transition-state theory on rev-vdW-DF2//r2SCAN+rVV10 predicts that the reaction C12H28NSi* → CH3* + C11H25NSi* at a full inhibitor layer of (dimethylamino)dimethyl(octyl)silane (bound by SiMe2(nOct)(NMe2) → SiC12H28N* + ½ H2; 1.1 per nm²) on bare TiN(100) (1.78 nm² cell) (remark: r2SCAN+rVV10 missed its lab check on layers' densities and losses; a higher saddle may lie on the way; the saddle may be that of another motion; with estimated vibrations) has an Arrhenius activation energy in the forward direction at 250 °C of 1.95 eV, a log10(k<sub>f</sub>/s⁻¹) at 250 °C of -5.8 and a log10 of the one-way (forward) rate per site in s⁻¹ at 250 °C, with no reverse reaction of -5.8.